First-principles data

Crystal; Method; Remark; Result
Ru_W+V_Se defect complex in free-standing 2H-WSe₂ single layer; rev-vdW-DF2; -; stable charge state at midgap Fermi level 0.00 e
an adatom of Ag on free-standing monolayer 2H-MoSe2; rev-vdW-DF2; -; stable charge state at midgap Fermi level 0.00 e
La on Pt's site in free-standing monolayer 1T-PtSe2; HSE06; -; "stable charge state at midgap Fermi level -1 e; most positive stable charge state 1 e; smallest stable q (signed) -1 e"
oxygen-for-sulfur substitution paired with a neighbouring sulfur vacancy within the same sulfur sublayer of free-standing 1L 2H-MoS₂; dielectric-dependent range-separated hybrid r²SCAN; -; "stable charge state at midgap Fermi level 0.00 e; most positive stable charge state 1 e; smallest stable q (signed) -1 e"
H_S defect in a free-standing 2H-WS₂ monolayer; r²SCAN+rVV10; -; stable charge state at midgap Fermi level 0.00 e
an adatom of O on free-standing monolayer 1T-HfSe2; dielectric-dependent range-separated hybrid r²SCAN; -; "stable charge state at midgap Fermi level 0.00 e; most positive stable charge state 0.00 e; smallest stable q (signed) -2 e"
SH substituting for Se in freestanding single-layer InSe; rev-vdW-DF2; -; stable charge state at midgap Fermi level 1 e
Cu_Pd point defect in a free-standing Cairo-pentagonal PdSe₂ monolayer; HSE06; -; "stable charge state at midgap Fermi level 0.00 e; most positive stable charge state 1 e; smallest stable q (signed) -1 e"
substitutional Be on the B site (Be_B) in freestanding monolayer h-BN; dielectric-dependent range-separated hybrid r²SCAN; -; "stable charge state at midgap Fermi level -1 e; most positive stable charge state 1 e; smallest stable q (signed) -1 e"
Nb_Mo defect in a free-standing 2H-MoTe₂ monolayer; dielectric-dependent range-separated hybrid r²SCAN; a charge is only barely stable; "stable charge state at midgap Fermi level -1 e; most positive stable charge state 1 e; smallest stable q (signed) -1 e"
intralayer H interstitial in free-standing monolayer 1T-ZrS₂; r²SCAN+rVV10; -; stable charge state at midgap Fermi level 1 e
a vacancy of P beside a vacancy of P across the layer in free-standing monolayer phosphorene; dielectric-dependent range-separated hybrid r²SCAN; -; "stable charge state at midgap Fermi level 0.00 e; most positive stable charge state 0.00 e; smallest stable q (signed) -1 e"